We ran r²SCAN+rVV10 on orthorhombic CaPbHf2O6 (space group Imm2) and found that its formation energy is -3.24 eV per atom.